First-principles data

- Ga6Al2NP7 (No. 6), point defect V_Ga^× (site 2 of 6), 32-atom cell, chemical potentials of the pure elements: SevenNet-l3i5 (machine-learned potential) formation enthalpy 3.1 eV
- Hf6ZrCN6 (No. 160), point defect C_N^× (site 2 of 6), 56-atom cell, chemical potentials of the pure elements: OFR2 (remark: doubtful: it includes the strain energy of another functional's geometry) formation enthalpy 1.2 eV
- CuTi4InSe8 (No. 119), point defect V_Se^× (next to 1 In and 3 Ti), 28-atom cell, chemical potentials of the pure elements: BLYP (remark: doubtful: it includes the strain energy of another functional's geometry) formation enthalpy 1.1 eV
- Sc3In3Ga2N8 (No. 12), point defect V_In^× (site 2 of 2), 48-atom cell, chemical potentials of the pure elements: OFR2 (remark: doubtful: it includes the strain energy of another functional's geometry) formation enthalpy 4.0 eV
- TaIrRh (No. 194), point defect V_Rh^×, 36-atom cell, chemical potentials of the pure elements: r2SCAN+SOC formation enthalpy 0.9 eV
- CsAuCdSe2 (No. 12), point defect V_Cs^×, 30-atom cell, chemical potentials of the pure elements: r2SCAN+D4 formation enthalpy 3.7 eV
- La2RuIrP2O2 (No. 115), point defect N_i^×, 32-atom cell, chemical potentials of the pure elements: HSE06 (remark: doubtful: it includes the strain energy of another functional's geometry) formation enthalpy 0.5 eV
- InB4P5 (No. 8), point defect In_P^× (next to 3 B), 30-atom cell, chemical potentials of the pure elements: PET-OMat-S (machine-learned potential) formation enthalpy 3.5 eV